First-principles data

r2SCAN gives GaPdSrGe2 in #119 an interband ε2 (0.5 eV) of 30, an interband ε2 (0.75 eV) of 33, an interband ε2 (1 eV) of 30, an interband ε2 (1.25 eV) of 16, an interband ε2 (1.5 eV) of 26 and an interband ε2 (2 eV) of 19.
r2SCAN gives ceria (cerium(IV) oxide) in #225 an electrons per atom (filled shells, Ce 5d) of 1.3, a band centre from the valence band top (filled shells, Ce 5d) of -2.52 eV, an electrons per atom (filled shells, Ce 4f) of 0.9, a band centre from the valence band top (filled shells, Ce 4f) of -1.01 eV, an electrons per atom (filled shells, O 2p) of 4.6 and a band centre from the valence band top (filled shells, O 2p) of -1.58 eV.
r2SCAN gives iridium monoboride (IrB) in #187 a states at the Fermi level of 0.41 per eV per atom.
r2SCAN gives Zn6Cu5Pt in #71 a formation energy of -0.20 eV/atom.